DFT results

HSE06 predicts that Mg at the Al position next to S at the N position (Mg_Al–S_N) in wurtzite aluminium nitride (P6₃mc, No. 186) (q = +1, S = 1/2, approximate Cs symmetry) has an integrated spin density summed over all Al sites of 0.00 electrons, an integrated spin density summed over all Mg sites of 0.03 electrons, an integrated spin density summed over all N sites of 0.92 electrons and an integrated spin density summed over all S sites of 0.05 electrons.
DD-PBE0 on HSE06 geometries predicts that C at the O position next to Ga at the Al position (C_O–Ga_Al) in alpha-aluminium oxide (R3̄c, No. 167) (q = -1, S = 1/2, approximately C1 symmetry) has an integrated spin density summed over all Al sites of 0.09 electrons, an integrated spin density summed over all C sites of 0.74 electrons, an integrated spin density summed over all Ga sites of 0.02 electrons and an integrated spin density summed over all O sites of 0.16 electrons.